Calculated properties

| formula | symmetry | system | theory | remark | substitution energy [eV] |
|---|---|---|---|---|---|
| WSi2C3 | P3m1 | B substituting for C (next to 4 Si), 1 in 12 | BEEF-vdW | doubtful: it includes the strain energy of another functional's geometry | 1.39 |
| Mg2Ir5ZnB2 (magnesium iridium zinc boride) | P4/mbm | Pd_Ir (14-fold site), 1 in 20 | PET-OMat-S (machine-learned potential) | - | -0.44 |
| PtPd12In3 intermetallic | P4/mmm | Ag_In (site 1 of 2), 1 in 6 | DFT-PBEsol | - | 1.85 |
| SrPdSi3 (strontium palladium silicide) | I4mm | As_Si (5-fold site), 1 in 27 | optB88-vdW | doubtful: it includes the strain energy of another functional's geometry | -0.25 |
| ThFe2Ge2 | I4/mmm | Si substituting for Ge, 1 in 10 | DFT-PBEsol | - | -0.56 |
| L12 Fe3Ga | - | Au_Fe, 1 in 24 | DFT (r2SCAN) | - | 0.71 |
| Sc3CoIn | P63/mmc | Rh substituting for Co, 1 in 6 | DFT-PBEsol | - | -0.66 |
| fct CoPt | - | Sc_Pt, 1 in 16 | hybrid DFT (HSE06) | doubtful: the cell isn't fully relaxed | -0.66 |
| MgHfCu4 intermetallic | F-43m | Pd_Cu, 1 in 16 | DFT-PBEsol | - | -0.73 |
| Cd2Hg3Zn2Te7 (cadmium mercury zinc telluride) | Cm | Se_Te (site 3 of 7), 1 in 21 | DFT-PBEsol | - | -0.09 |
| GeGa4Se7 | Pc | As_Se (site 2 of 7), 1 in 28 | DFT (LDA) | doubtful: it includes the strain energy of another functional's geometry | 1.69 |
| Bi3SbSe3Te3 | Cm | Hf_Bi (site 2 of 3), 1 in 9 | r2SCAN+D3(BJ) | - | -1.88 |
| Ta4Nb3V intermetallic | P4/mmm | Pb_Nb (14-fold site), 1 in 12 | MACE-MPA-0 (machine-learned potential) | - | 0.81 |
| D019 WCo3 | P63/mmc | Li substituting for Co, 1 in 18 | MACE-MPA-0 (machine-learned potential) | - | 1.40 |
| MoFeRh14 intermetallic | P4/mmm | Ag_Rh (site 2 of 5), 1 in 28 | PET-OMat-S (machine-learned potential) | - | 0.41 |
| Mg2CuGaSe4 (magnesium copper gallium selenide) | I-42m | S_Se, 1 in 20 | optPBE-vdW | doubtful: it includes the strain energy of another functional's geometry | -0.47 |
| MgScPt4Si2 (magnesium scandium platinum silicide) | Amm2 | Pd_Pt (site 2 of 2), 1 in 12 | r2SCAN+SOC | doubtful: it includes the strain energy of another functional's geometry | 0.27 |
| Be17Zr2 intermetallic | R-3m | Na_Zr, 1 in 4 | r2SCAN+rVV10 | - | 4.10 |
| NpCo2 intermetallic | Fd-3m | Au_Co, 1 in 16 | DFT-PBEsol | doubtful | 0.86 |
| TaRh intermetallic | P4/nmm | Hf_Ta, 1 in 16 | hybrid DFT (HSE06) | doubtful: it includes the strain energy of another functional's geometry | -0.06 |
| Mg2AgGaTe4 (magnesium silver gallium telluride) | I-42m | Al_Ga, 1 in 4 | SG4 | - | -0.27 |
| barium stannate | Imma | Na_Ba, 1 in 6 | DFT (r2SCAN) | doubtful | 5.36 |
| Ir2PdSn4 intermetallic | R-3m | Cd_Sn (6-fold site), 1 in 16 | DFT (r2SCAN) | - | 0.71 |
| CdHg5Te6 (cadmium mercury telluride) | P1 | Au_Hg (site 3 of 5), 1 in 10 | WC | doubtful: it includes the strain energy of another functional's geometry | 1.16 |
| Hf3GeCN | P-3m1 | Si_Ge, 1 in 6 | DFT (r2SCAN) | - | 0.10 |
| wolframite-type magnesium molybdate | P2/c | Ru_Mg, 1 in 4 | DFT (r2SCAN) | - | 5.27 |
| ordered ScAs0.25Sb0.75 | Cmmm | Ge_As, 1 in 4 | DFT (LDA) | doubtful: it includes the strain energy of another functional's geometry | 1.54 |
| Hf2TiPd4As4 (hafnium titanium palladium arsenide) | Pm | Te_As (next to 2 Hf, 4 Pd and 1 Ti), 1 in 16 | PET-OMAD-S+D3(BJ) (machine-learned potential) | - | 0.40 |
| Pd7Cu4Ga intermetallic | P-3m1 | Ag_Pd (next to 6 Cu and 8 Pd), 1 in 21 | PET-OMat-S (machine-learned potential) | - | 0.08 |
| GaAl5P5As | Pm | Si_P (site 1 of 5), 1 in 10 | DFT (r2SCAN) | - | 2.91 |
| Mg2Rh6C (magnesium rhodium carbide) | Fm-3m | P_C, 1 in 4 | DFT (LDA) | doubtful: it includes the strain energy of another functional's geometry | -0.97 |
| NiAuSn6 intermetallic | C2/m | Pb_Sn (site 3 of 4), 1 in 24 | vdW-DF-C09 | doubtful: it includes the strain energy of another functional's geometry | 0.34 |